Simulation summary

With PBEsol, we obtain for the (11-20) hexagonal diamond Si surface (15.3 Å thick hydrogen-passivated film) a distance between the slab's top and bottom atomic planes, not counting H of 13.35 Å and a smallest separation between two non-hydrogen atoms of 2.342 Å. Calculations on the (110) zinc-blende Si0.5Ge0.5 surface (15.7 Å thick hydrogen-passivated film) with PBEsol yield a distance between the slab's top and bottom atomic planes, not counting H of 13.70 Å and a smallest separation between two non-hydrogen atoms of 2.390 Å. With PBE, we obtain for the (11-20) surface of Si2GeSn in R3m (6.2 Å film, hydrogen-capped) a distance between the slab's top and bottom atomic planes, not counting H of 4.338 Å and a smallest separation between two non-hydrogen atoms of 2.377 Å. With PBE, we obtain for the (11-20) surface of Ge5Si in P3m1 (8.1 Å film, hydrogen-capped) a distance between the slab's top and bottom atomic planes, not counting H of 6.030 Å and a smallest separation between two non-hydrogen atoms of 2.411 Å. Calculations on the (111) surface of diamond-cubic Ge in Fd-3m (6.7 Å film, hydrogen-capped) with PBE yield a distance between the slab's top and bottom atomic planes, not counting H of 4.038 Å and a smallest separation between two non-hydrogen atoms of 2.471 Å. With PBEsol, we obtain for the (110) β-SiC surface (7.7 Å thick hydrogen-passivated film) a distance between the slab's top and bottom atomic planes, not counting H of 6.133 Å and a smallest separation between two non-hydrogen atoms of 1.867 Å. Calculations on the (110) zinc-blende Sn0.5Ge0.5 surface (10.8 Å thick hydrogen-passivated film) with PBEsol yield a distance between the slab's top and bottom atomic planes, not counting H of 8.557 Å and a smallest separation between two non-hydrogen atoms of 2.621 Å. With PBEsol, we obtain for the (11-20) surface of Ge2Si in P3m1 (5.9 Å film, hydrogen-capped) a distance between the slab's top and bottom atomic planes, not counting H of 3.969 Å and a smallest separation between two non-hydrogen atoms of 2.389 Å. With r2SCAN, we obtain for the (100) ordered Sn0.25Si0.75 surface in Pmn21 (10.1 Å thick hydrogen-passivated film) a distance between the slab's top and bottom atomic planes, not counting H of 8.266 Å and a smallest separation between two non-hydrogen atoms of 2.341 Å. Calculations on the (11-20) ordered Ge0.25Si0.75 surface in P3m1 (7.7 Å thick hydrogen-passivated film) with PBEsol yield a distance between the slab's top and bottom atomic planes, not counting H of 5.835 Å and a smallest separation between two non-hydrogen atoms of 2.346 Å. With LDA, we obtain for the (010) SnSi2Ge3 surface in Imm2 (12.0 Å thick hydrogen-passivated film) a distance between the slab's top and bottom atomic planes, not counting H of 10.20 Å and a smallest separation between two non-hydrogen atoms of 2.362 Å. With PBEsol, we obtain for the (11-20) Sn2SiGe3 surface in P3m1 (8.4 Å thick hydrogen-passivated film) a distance between the slab's top and bottom atomic planes, not counting H of 6.463 Å and a smallest separation between two non-hydrogen atoms of 2.394 Å. Calculations on the (111) C surface in Fd-3m (10.3 Å thick hydrogen-passivated film) with PBEsol yield a distance between the slab's top and bottom atomic planes, not counting H of 8.684 Å and a smallest separation between two non-hydrogen atoms of 1.531 Å. Calculations on the (0001) surface of Sn in P63/mmc (7.5 Å film, hydrogen-capped) with PBEsol yield a distance between the slab's top and bottom atomic planes, not counting H of 4.590 Å and a smallest separation between two non-hydrogen atoms of 2.804 Å. Calculations on the (11-20) SnGe5 surface in P3m1 (8.4 Å thick hydrogen-passivated film) with PBE yield a distance between the slab's top and bottom atomic planes, not counting H of 6.524 Å and a smallest separation between two non-hydrogen atoms of 2.470 Å. With PBE, we obtain for the (100) ordered Sn0.5Si0.5 surface in Pmma (6.3 Å thick hydrogen-passivated film) a distance between the slab's top and bottom atomic planes, not counting H of 4.328 Å and a smallest separation between two non-hydrogen atoms of 2.357 Å. Calculations on the (010) GeSi5 surface in Imm2 (11.6 Å thick hydrogen-passivated film) with PBEsol yield a distance between the slab's top and bottom atomic planes, not counting H of 9.697 Å and a smallest separation between two non-hydrogen atoms of 2.348 Å. With LDA, we obtain for the (11-20) ordered Sn0.5Ge0.25Si0.25 surface in R3m (6.3 Å thick hydrogen-passivated film) a distance between the slab's top and bottom atomic planes, not counting H of 4.517 Å and a smallest separation between two non-hydrogen atoms of 2.399 Å. Calculations on the (110) surface of SnSiGe2 in I-42d (8.2 Å film, hydrogen-capped) with PBEsol yield a distance between the slab's top and bottom atomic planes, not counting H of 6.344 Å and a smallest separation between two non-hydrogen atoms of 2.382 Å. With PBEsol, we obtain for the (010) SnGeSi4 surface in Cm (6.0 Å thick hydrogen-passivated film) a distance between the slab's top and bottom atomic planes, not counting H of 4.088 Å and a smallest separation between two non-hydrogen atoms of 2.342 Å. Calculations on the (11-20) surface of wurtzite SnC in P63mc (10.7 Å film, hydrogen-capped) with PBEsol yield a distance between the slab's top and bottom atomic planes, not counting H of 8.873 Å and a smallest separation between two non-hydrogen atoms of 2.158 Å. With PBEsol, we obtain for the (010) GeSi2 surface in Imma (17.5 Å thick hydrogen-passivated film) a distance between the slab's top and bottom atomic planes, not counting H of 15.58 Å and a smallest separation between two non-hydrogen atoms of 2.350 Å. With PBEsol, we obtain for the (010) ordered Sn0.125Si0.875 surface in Cmm2 (9.5 Å thick hydrogen-passivated film) a distance between the slab's top and bottom atomic planes, not counting H of 8.267 Å and a smallest separation between two non-hydrogen atoms of 2.348 Å. Calculations on the (100) Ge6Si surface in C2/m (16.3 Å thick hydrogen-passivated film) with PBE yield a distance between the slab's top and bottom atomic planes, not counting H of 15.11 Å and a smallest separation between two non-hydrogen atoms of 2.415 Å.